First-principles data

PET-OMat-S (machine-learned potential) run on Ga2Al3BAs6 [Cm], point defect Zn_Al (site 3 of 3), on 1 of 18 sublattice sites finished: substitution energy = 0.56 eV
TM run on GaPSe3Te [P1], point defect Al_Ga, on 1 of 6 sublattice sites (remark: doubtful: it includes the strain energy of another functional's geometry) finished: substitution energy = -0.42 eV
r²SCAN+SOC run on Y2RhSi2 [C2/m], point defect Pt_Rh, on 1 of 6 sublattice sites (remark: doubtful: it includes the strain energy of another functional's geometry) finished: substitution energy = -0.34 eV
SOGGA run on IrCoCu2Al6 [P3m1], point defect Au_Ir, on 1 of 4 sublattice sites (remark: doubtful: it includes the strain energy of another functional's geometry) finished: substitution energy = 1.06 eV
r2SCAN run on PdCr2Te4 [I41/amd], point defect Pb_Cr, on 1 of 8 sublattice sites finished: substitution energy = 1.05 eV
r²SCAN+rVV10 run on HfVF6 [Fm-3m], point defect Ti_V, on 1 of 4 sublattice sites finished: substitution energy = 0.02 eV
r2SCAN run on ferroelectric LiTaO3 [R3c], Ba substituting for Ta, 1 in 8 (remark: doubtful: two programs disagree under PBEsol) finished: substitution energy = 10.10 eV
HSE06 run on Ti4SnPN2 [P-6m2], point defect Nb_Ti (site 2 of 2), on 1 of 16 sublattice sites finished: substitution energy = 0.97 eV
r²SCAN+SOC run on protactinium diphosphide [P4/nmm], point defect Y_Pa, on 1 of 8 sublattice sites (remark: doubtful: it includes the strain energy of another functional's geometry) finished: substitution energy = -0.09 eV
PBEsol run on Th2N2Se [P-3m1], point defect S_Se, on 1 of 6 sublattice sites finished: substitution energy = -0.35 eV
r2SCAN run on Na2RuF6 [P-31m], point defect Rb_Na, on 1 of 6 sublattice sites (remark: doubtful: the reference from which the result counts may be unsound) finished: substitution energy = -0.09 eV
SevenNet-0 (machine-learned potential) run on Hf5Te4 [I4/m], point defect Sc_Hf (13-fold site), on 1 of 15 sublattice sites finished: substitution energy = -0.69 eV
optB88-vdW run on L12 TaIr3 [Pm-3m], point defect Pd_Ir, on 1 of 24 sublattice sites (remark: doubtful: it includes the strain energy of another functional's geometry) finished: substitution energy = 0.59 eV
SCAN+rVV10 run on A15 niobium-germanium, point defect Fe_Ge, on 1 of 8 sublattice sites (remark: doubtful: it includes the strain energy of another functional's geometry) finished: substitution energy = 1.75 eV
PET-MAD-S 1.6 (machine-learned potential) run on GaAlNP [Cm], point defect S_P (site 2 of 3), on 1 of 9 sublattice sites finished: substitution energy = -1.35 eV
r2SCAN run on discandium carbide [P-3m1], point defect Mg_Sc, on 1 of 18 sublattice sites finished: substitution energy = 0.98 eV
r²SCAN+SOC run on copper mercury iodide [P-42m], point defect S_I, on 1 of 16 sublattice sites (remark: doubtful: it includes the strain energy of another functional's geometry) finished: substitution energy = 0.56 eV
PET-OMat-S+D3(BJ) (machine-learned potential) run on ordered HfS1.5Se0.5 [P3m1], point defect As_S (site 1 of 3), on 1 of 12 sublattice sites finished: substitution energy = 2.86 eV
OFR2 run on AgCu2MnSe4 [I-42m], point defect Pb_Ag, on 1 of 4 sublattice sites (remark: doubtful: it includes the strain energy of another functional's geometry) finished: substitution energy = -0.82 eV
r2SCAN run on LaRh4Sn6 [I-42m], point defect Pb_Sn (site 1 of 2), on 1 of 18 sublattice sites finished: substitution energy = 0.62 eV
HSE06+D3(BJ) run on PtBr2I2 [C2/m], point defect S_Br, on 1 of 10 sublattice sites finished: substitution energy = 1.77 eV
OFR2 run on MgTiIrPt [I-4m2], Pd substituting for Pt, 1 in 8 (remark: doubtful: it includes the strain energy of another functional's geometry) finished: substitution energy = 0.62 eV
SCAN+rVV10 run on InGaSb2 [Pmc21], Pb substituting for In, 1 in 8 (remark: doubtful: it includes the strain energy of another functional's geometry) finished: substitution energy = 0.86 eV
HSE06 run on 6H-Ba4Ta2O9 [P63/m], point defect In_Ta, on 1 of 4 sublattice sites (remark: doubtful: it includes the strain energy of another functional's geometry) finished: substitution energy = 10.33 eV
AM05 run on ZnO2 [Pa-3], Cu substituting for Zn, 1 in 16 (remark: doubtful: it includes the strain energy of another functional's geometry) finished: substitution energy = 1.98 eV
rVV10 run on Zr3TiSeTe7 [P3m1], point defect I_Te (site 6 of 7), on 1 of 21 sublattice sites finished: substitution energy = -0.60 eV
vdW-DF2 run on V2Se3 [Cm], point defect Ti_V (site 2 of 3), on 1 of 12 sublattice sites (remark: doubtful: it includes the strain energy of another functional's geometry) finished: substitution energy = -3.20 eV
PET-OMAD-S (machine-learned potential) run on rock-salt hafnium carbide, point defect Pt_Hf, on 1 of 16 sublattice sites finished: substitution energy = 4.80 eV
r²SCAN+rVV10 run on CaRuO4 [I41/amd], Na substituting for Ca, 1 in 6 finished: substitution energy = 4.06 eV
MACE-MPA-0 (machine-learned potential) run on titanium disulfide [I41/amd], point defect In_Ti, on 1 of 8 sublattice sites finished: substitution energy = 3.15 eV
r2SCAN run on Sb2Se2Te [R-3m], point defect Li_Sb, on 1 of 26 sublattice sites (remark: doubtful: it includes the strain energy of another functional's geometry) finished: substitution energy = -1.13 eV
rVV10 run on ZrS2 [P63mc], Y substituting for Zr, 1 in 8 (remark: doubtful) finished: substitution energy = 0.35 eV